compound  space group  method  net magnetic moment [μB per atom]
triclinic Li4Al2Ti5Nb4O25  P1, #1  HSEsol  0.0
monoclinic CuAuAs2Te2  P21/c, #14  r2SCAN+rVV10  0.0